r2SCAN ΔSCF on r2SCAN+rVV10 geometries run on bare TiN(100), C atom (bonded to H and C, and to Ti of the surface; one of 2 alike) of intact adsorbed C2H2, coverage 0.86 per nm² (remark: not checked against measurements) finished: vacuum-referenced C 1s binding-energy shift ΔEb (adsorbate-free work function φ added) from C attached to H and C in gaseous C₂H₂ = -6.29 eV, initial-state part of the C 1s shift (relative to C bonded to H and C in gaseous C2H2, after adding the adsorbate-free surface's work function) = -2.22 eV, final-state (screening) part of the C 1s shift (relative to C bonded to H and C in gaseous C2H2, after adding the adsorbate-free surface's work function) = -4.07 eV